tetragonal Ba2ScBiN6 (P4/mmm), (2,2) superlattice / PET-MAD-S 1.6 (machine-learned potential) / formation energy 0.29 eV/atom
cubic Ba2RuNbO6 (Fm-3m) / SCAN / N(E) within ~0.4 eV of E_F 0.446 states/eV per atom / maximum site-projected spin moment 0.000 μ_B
hexagonal HfZrCu2Ga2 (P-6m2), (2,2) superlattice / DFT (LDA) / N(E) within ~0.4 eV of E_F 0.661 states/eV per atom
TaFe2Ni2Zn (Imm2), 1 + 1 superlattice / HISS / N(E) within ~0.4 eV of E_F 0.358 states/eV per atom / spin polarization near the Fermi level -6.63 % / maximum site-projected spin moment 3.159 μ_B
monoclinic MgPb2SnSe2S2 (P2_1/m), (2,2) superlattice / MACE-MPA-0 (machine-learned potential) / shear modulus (VRH average) 20.45 GPa / Young's modulus (Voigt–Reuss–Hill average) 52.92 GPa / Hill-averaged Poisson ratio 0.294 / isotropic aggregate V_P 3.351 km/s / polycrystalline transverse sound velocity 1.809 km/s / Debye temperature (elastic) 203.2 K
YBiO3 (P3m1), 1 + 1 superlattice / DFT (PBEsol) / average ε_∞ 6.117 / direction-averaged n(0) 2.473 / birefringence (n_e − n_o) 0.003
cubic LiLuPdGe (F-43m) / hybrid DFT (HSE06) / formation energy -0.84 eV/atom
tetragonal MnFe3 (P4/mmm) / BLYP (remark: doubtful: it includes the strain energy of another functional's geometry) / formation energy 0.09 eV/atom